First-principles data

compound & symmetry & case & functional & remark & result \\
\hline
a-In–Ga–Zn–O with cation ratio In:Ga:Zn = 3:2:1 & - & O atom (bonded to 1 In and 2 Ga at 1.85 to 2.09 Å), pristine structure from quench run 8 & HSE06 on r²SCAN geometries & such values missed their lab check; a learned potential made the glass & ¹⁷O NMR quadrupolar coupling parameter C_Q 5.03 MHz \\
ruthenium silicide (RuSi) & Pm$\bar{3}$m, #221 & vacancy-mediated migration of Nb, substituting for Si, as a complex with a vacant Si site & r2SCAN meta-GGA & not checked against measurements; may not be converged with the cell's size & impurity–vacancy binding energy (positive if attractive) 0.30 eV \\